GGA-PBEsol gives CdHg3Te4 in P-43m a CdTe–HgTe mixing energy (F4̄3m endmembers as reference) of 3.261 meV per atom.

RPBE gives Cd₃HgTe₄ in P4̄3m a CdTe–HgTe mixing energy (F4̄3m endmembers as reference) of 3.445 meV per atom.

GGA-PBE gives CdHgTe₂ in P4̄m2 a CdTe–HgTe mixing energy (F4̄3m endmembers as reference) of 4.477 meV per atom.